Computed values

AgAl6 (space group I4/mmm) was studied in PBEsol, where its N(E) within ~0.2 eV of E_F equals 0.361 states/eV per atom.
The (010) face of CsRb4F5 (space group No. 12) (slab thickness = 4.0 Å) was studied in r2SCAN, where its theoretical smallest valence-to-conduction band gap at the same k-point equals 5.379 eV.
Within r2SCAN, the (10-11) face of PtAg (space group No. 164) (slab thickness = 9.3 Å) is found to have an E_vac − E_F of 4.62 eV.
luzonite Cu3AsS4 was studied in PBEsol, where its N(E) within ~0.4 eV of E_F equals 0.271 states/eV per atom.
Within PBEsol, CaRhGa3 (space group No. 107) is found to have a V/N of 18.8 A^3/atom.
Within HSE06, V substituting for Ta in TaZn2Al5 (space group C2/m) (1 in 4) (remark: doubtful: it includes the strain energy of another functional's geometry) is found to have a substitution energy of 0.22 eV.
Within rMS-RPBEl, Ca2AgSi3 (space group No. 69) is found to have a N(E) within ~0.4 eV of E_F of 0.198 states/eV per atom.
A neutral Zr-on-Hf antisite (next to 6 N) in Hf2Zr3C2N3 (space group Cm) (30-atom cell, from the pure elements) was studied in HSE06 (remark: doubtful: it includes the strain energy of another functional's geometry), where its defect formation enthalpy ΔH_f equals -0.16 eV.
Within r2SCAN, trirutile MgBi2O6 (remark: doubtful: the gap is so narrow that the bands may be crossed or inverted) is found to have a theoretical band gap of 0.10 eV. When it is measured, the optical gap is 1.61 eV (diffuse reflectance).
A neutral Sb vacancy (site 6 of 7) in In7GaAsSb7 (space group Cm) (48-atom cell, from the pure elements) was studied in HSE06 (remark: doubtful: it includes the strain energy of another functional's geometry), where its defect formation enthalpy ΔH_f equals 3.21 eV.
Sc_{Hf} in Hf2Ti2Al3 (space group No. 65) (1 of 8 replaced) was studied in MACE-MPA-0 (machine-learned potential), where its substitution energy equals 0.13 eV.
Within PBEsol, ZnCdGe2P2As2 (space group C2) is found to have an isotropic aggregate V_S of 2.767 km s⁻¹, a Debye temperature (elastic) of 326.1 K and a m_h* (harmonic average over directions) of 0.097 m_0.